DFT results

a dielectric-dependent hybrid + spin-orbit coupling predicts that the junction between Ca0.5Sr0.5HfO3 and KNbO3 on a (001) Ca0.5Sr0.5HfO3 substrate (remark: this method failed a lab check: barrier for electrons) has an electron barrier from the first layer into the second of -3.06 eV.

r²SCAN predicts that LuMo2SiC [Cmcm, orthorhombic] has a bulk modulus of 170 GPa.